Within DFT (r2SCAN), SrRu₂PbO₆ in P4/mmm, tetragonal (under 2 GPa pressure) is found to have a volume of 12.1 Å³ per atom.